First-principles data

r²SCAN predicts that the Rb2Si4O9 (011) surface [No. 2] has an ionisation energy of 4.53 eV.
r²SCAN gives the ZnBe4Se5 (120) surface [No. 82] an ionisation energy of 6.20 eV.
r²SCAN gives the AlSb (11-20) surface [No. 186] an ionisation energy of 5.20 eV. Measurements on AlSb (F-43m) find an ionisation energy of 5.2 eV.
r²SCAN gives the Hg2WO4 (010) surface [No. 15] an ionisation energy of 7.09 eV.
r2SCAN+U predicts that the Cu4WO5 (100) surface [No. 82] has an ionisation energy of 4.96 eV.
r²SCAN gives the AlSn2Ge2TaO12 (010) surface [No. 35] an ionisation energy of 7.50 eV.
r²SCAN gives the CuAlSi2As4 (103) surface [No. 112] an ionisation energy of 4.95 eV.
r2SCAN+rVV10 predicts that the LiGeTaO5 (100) surface [No. 14] has an ionisation energy of 6.63 eV.